With PBEsol, we obtain for the band of the Ta-O stretch of OH bonded to Ta (the lower in wavenumber of 2 such; one mode per cell) at the reacting site before the step Ta-O-H* + HfCl4 → Ta-O-HfCl3* + HCl (earlier: TaCl5 binds at O-H and loses Cl as HCl, then H2O replaces the grafted group's Cl with OH, releasing HCl (four times)) on α-cristobalite SiO2(101) with 4.9 single silanols per nm² (1.6 nm² cell) (remark: not checked against measurements; rough, from few k-points) an IIR per cell (in-plane, x + y) of 83 km/mol.